| formula | space group | case | theory | remark | result |
|---|---|---|---|---|---|
| ScBiTe | P4/nmm | - | HSE06 | - | C44 17.87 GPa; Voigt-Reuss-Hill Poisson ratio ν_VRH 0.309; speed of sound (longitudinal, polycrystalline) 3.618 km/s; transverse sound velocity v_t of the polycrystalline aggregate 1.900 km/s; elastic Debye temperature θ_D 210.9 K |
| MnPtS2 | R-3m | - | PET-OMat-S (machine-learned potential) | - | C44 46.43 GPa; Voigt-Reuss-Hill Poisson ratio ν_VRH 0.282; speed of sound (longitudinal, polycrystalline) 4.440 km/s; transverse sound velocity v_t of the polycrystalline aggregate 2.447 km/s; elastic Debye temperature θ_D 322.8 K |
| TiCoP | F-43m | - | LDA | - | C44 124.3 GPa; Voigt-Reuss-Hill Poisson ratio ν_VRH 0.270; speed of sound (longitudinal, polycrystalline) 7.877 km/s; transverse sound velocity v_t of the polycrystalline aggregate 4.420 km/s; elastic Debye temperature θ_D 626.3 K |
| Al5Ga2P6As | R3m | - | SevenNet-l3i5 (machine-learned potential) | - | C44 33.90 GPa; Voigt-Reuss-Hill Poisson ratio ν_VRH 0.288; estimated Vickers hardness (empirical correlation) 5.940 GPa; speed of sound (longitudinal, polycrystalline) 6.632 km/s; transverse sound velocity v_t of the polycrystalline aggregate 3.619 km/s; elastic Debye temperature θ_D 434.6 K |
| EuIr2Sb2 | I4/mmm | - | SevenNet-l3i5 (machine-learned potential) | - | C44 14.91 GPa; Voigt-Reuss-Hill Poisson ratio ν_VRH 0.411; speed of sound (longitudinal, polycrystalline) 2.884 km/s; transverse sound velocity v_t of the polycrystalline aggregate 1.122 km/s; elastic Debye temperature θ_D 133.3 K |
| Ag2CuSiTe4 | I-42m | - | MACE-MPA-0 (machine-learned potential) | - | C44 16.47 GPa; Voigt-Reuss-Hill Poisson ratio ν_VRH 0.363; speed of sound (longitudinal, polycrystalline) 3.150 km/s; transverse sound velocity v_t of the polycrystalline aggregate 1.458 km/s; elastic Debye temperature θ_D 157.7 K |
| Sr2Ca2Sb2Se | I4/mmm | - | MACE-MPA-0 (machine-learned potential) | - | C44 8.86 GPa; Voigt-Reuss-Hill Poisson ratio ν_VRH 0.276; speed of sound (longitudinal, polycrystalline) 3.755 km/s; transverse sound velocity v_t of the polycrystalline aggregate 2.089 km/s; elastic Debye temperature θ_D 211.5 K |
| CoAuCuBi3 | P-3m1 | - | MACE-MPA-0 (machine-learned potential) | - | C44 29.81 GPa; Voigt-Reuss-Hill Poisson ratio ν_VRH 0.339; speed of sound (longitudinal, polycrystalline) 2.963 km/s; transverse sound velocity v_t of the polycrystalline aggregate 1.463 km/s; elastic Debye temperature θ_D 173.2 K |
| TiW2Al5 | P4/mmm | - | EAM (force field) | - | C44 34.35 GPa; Voigt-Reuss-Hill Poisson ratio ν_VRH 0.386 |
| Rh3Co | P63/mmc | - | PET-OMat-S (machine-learned potential) | - | C44 76.50 GPa; Voigt-Reuss-Hill Poisson ratio ν_VRH 0.307; speed of sound (longitudinal, polycrystalline) 5.495 km/s; transverse sound velocity v_t of the polycrystalline aggregate 2.899 km/s; elastic Debye temperature θ_D 405.8 K |
| Sc2NiInO6 | R3 | - | CHGNet 0.3.0 (machine-learned potential) | - | C44 48.99 GPa; Voigt-Reuss-Hill Poisson ratio ν_VRH 0.299; speed of sound (longitudinal, polycrystalline) 5.653 km/s; transverse sound velocity v_t of the polycrystalline aggregate 3.027 km/s; elastic Debye temperature θ_D 442.9 K |
| Hg3Zn3S4Se2 | P3m1 | - | Stillinger-Weber (force field) | - | C44 24.60 GPa; Voigt-Reuss-Hill Poisson ratio ν_VRH 0.339; speed of sound (longitudinal, polycrystalline) 4.150 km/s; transverse sound velocity v_t of the polycrystalline aggregate 2.050 km/s; elastic Debye temperature θ_D 239.8 K |
| AgCuIn2S4 | I-42m | - | PBEsol | - | C44 29.28 GPa; Voigt-Reuss-Hill Poisson ratio ν_VRH 0.364; speed of sound (longitudinal, polycrystalline) 4.453 km/s; transverse sound velocity v_t of the polycrystalline aggregate 2.060 km/s; elastic Debye temperature θ_D 245.8 K |
| BaNiCu2 | R-3m | - | PET-OMat-S (machine-learned potential) | - | C44 8.44 GPa; Voigt-Reuss-Hill Poisson ratio ν_VRH 0.337 |
| Pb4HgSeTe4 | I4/mmm | - | SevenNet-l3i5 (machine-learned potential) | - | C44 8.96 GPa; Voigt-Reuss-Hill Poisson ratio ν_VRH 0.242; speed of sound (longitudinal, polycrystalline) 2.570 km/s; transverse sound velocity v_t of the polycrystalline aggregate 1.499 km/s; elastic Debye temperature θ_D 153.0 K |
| Y3Au2Mg3 | P-62m | - | PET-OMat-S (machine-learned potential) | - | C44 26.83 GPa; Voigt-Reuss-Hill Poisson ratio ν_VRH 0.353; speed of sound (longitudinal, polycrystalline) 3.689 km/s; transverse sound velocity v_t of the polycrystalline aggregate 1.756 km/s; elastic Debye temperature θ_D 201.2 K |
| Ca2Co3Zn | R-3m | - | SevenNet-0 (machine-learned potential) | - | C44 17.26 GPa; Voigt-Reuss-Hill Poisson ratio ν_VRH 0.356; speed of sound (longitudinal, polycrystalline) 4.393 km/s; transverse sound velocity v_t of the polycrystalline aggregate 2.076 km/s; elastic Debye temperature θ_D 273.3 K |
| wurtzite BeTe | P63mc | - | PET-MAD-S 1.6 (machine-learned potential) | - | C44 29.93 GPa; Voigt-Reuss-Hill Poisson ratio ν_VRH 0.226; speed of sound (longitudinal, polycrystalline) 4.538 km/s; transverse sound velocity v_t of the polycrystalline aggregate 2.702 km/s; elastic Debye temperature θ_D 314.3 K |
| Mo3Al4 | I4/mmm | on the lattice of Fe3Al4 | SevenNet-l3i5 (machine-learned potential) | - | C44 131.9 GPa; Voigt-Reuss-Hill Poisson ratio ν_VRH 0.408 |
| Rh5Pt | P-62m | - | PET-OMat-S (machine-learned potential) | - | C44 47.32 GPa; Voigt-Reuss-Hill Poisson ratio ν_VRH 0.359; speed of sound (longitudinal, polycrystalline) 5.109 km/s; transverse sound velocity v_t of the polycrystalline aggregate 2.397 km/s; elastic Debye temperature θ_D 330.5 K |
| InV4NiSe8 | F-43m | - | PBEsol | - | C44 39.15 GPa; max. atomic spin moment m_s 1.203 Bohr magnetons; Voigt-Reuss-Hill Poisson ratio ν_VRH 0.337; speed of sound (longitudinal, polycrystalline) 4.860 km/s; transverse sound velocity v_t of the polycrystalline aggregate 2.411 km/s; elastic Debye temperature θ_D 298.3 K |
| InGa3Al4Se8 | P3m1 | - | MACE-MPA-0+D3(BJ) (machine-learned potential) | - | C44 12.87 GPa; Voigt-Reuss-Hill Poisson ratio ν_VRH 0.265 |
| KLuTe2 | R-3m | at the lattice parameters of KGdTe2 | MACE-MPA-0 (machine-learned potential) | - | C44 11.42 GPa; Voigt-Reuss-Hill Poisson ratio ν_VRH 0.236; speed of sound (longitudinal, polycrystalline) 2.687 km/s; transverse sound velocity v_t of the polycrystalline aggregate 1.580 km/s; elastic Debye temperature θ_D 156.5 K |
| Ta5MoSi2 | P-4m2 | - | PET-OMat-S (machine-learned potential) | - | C44 89.51 GPa; Voigt-Reuss-Hill Poisson ratio ν_VRH 0.295; speed of sound (longitudinal, polycrystalline) 4.947 km/s; transverse sound velocity v_t of the polycrystalline aggregate 2.667 km/s; elastic Debye temperature θ_D 348.2 K |
| Sc4CGa2 | I4/mmm | on the lattice of Y4CGa2 | r²SCAN | - | C44 12.24 GPa; Voigt-Reuss-Hill Poisson ratio ν_VRH 0.010; speed of sound (longitudinal, polycrystalline) 3.349 km/s; transverse sound velocity v_t of the polycrystalline aggregate 2.357 km/s; elastic Debye temperature θ_D 263.6 K |
| InAt | Fm-3m | - | PBEsol | - | C44 2.92 GPa; Voigt-Reuss-Hill Poisson ratio ν_VRH 0.312; speed of sound (longitudinal, polycrystalline) 2.075 km/s; transverse sound velocity v_t of the polycrystalline aggregate 1.084 km/s; elastic Debye temperature θ_D 104.8 K |
| InAl3As2Sb2 | P3m1 | - | PET-MAD-S 1.6 (machine-learned potential) | - | C44 24.92 GPa; Voigt-Reuss-Hill Poisson ratio ν_VRH 0.282; estimated Vickers hardness (empirical correlation) 4.401 GPa; speed of sound (longitudinal, polycrystalline) 4.632 km/s; transverse sound velocity v_t of the polycrystalline aggregate 2.554 km/s; elastic Debye temperature θ_D 281.2 K |
| Ru8Sn | I4/mmm | - | PET-OMat-S (machine-learned potential) | - | C44 149.4 GPa; Voigt-Reuss-Hill Poisson ratio ν_VRH 0.290; speed of sound (longitudinal, polycrystalline) 5.905 km/s; transverse sound velocity v_t of the polycrystalline aggregate 3.212 km/s; elastic Debye temperature θ_D 436.9 K |
| CoAu4Cu5 | P3m1 | - | PET-OMat-S (machine-learned potential) | - | C44 13.34 GPa; Voigt-Reuss-Hill Poisson ratio ν_VRH 0.415; speed of sound (longitudinal, polycrystalline) 3.569 km/s; transverse sound velocity v_t of the polycrystalline aggregate 1.361 km/s; elastic Debye temperature θ_D 188.0 K |
| BaYMn4P4 | P4/mmm | at 3 gigapascals | HSE12s | doubtful | C44 15.74 GPa; Voigt-Reuss-Hill Poisson ratio ν_VRH 0.297; speed of sound (longitudinal, polycrystalline) 4.742 km/s; transverse sound velocity v_t of the polycrystalline aggregate 2.548 km/s; elastic Debye temperature θ_D 313.9 K |
| Pb2CoPO6 | Fm-3m | - | PBEsol | - | C44 100.4 GPa; max. atomic spin moment m_s 2.784 Bohr magnetons; Voigt-Reuss-Hill Poisson ratio ν_VRH 0.341; speed of sound (longitudinal, polycrystalline) 5.293 km/s; transverse sound velocity v_t of the polycrystalline aggregate 2.603 km/s; elastic Debye temperature θ_D 393.4 K |
| Mn6In2N | P4/mmm | - | PET-OMat-S (machine-learned potential) | - | C44 60.72 GPa; Voigt-Reuss-Hill Poisson ratio ν_VRH 0.131; speed of sound (longitudinal, polycrystalline) 3.700 km/s; transverse sound velocity v_t of the polycrystalline aggregate 2.410 km/s; elastic Debye temperature θ_D 329.5 K |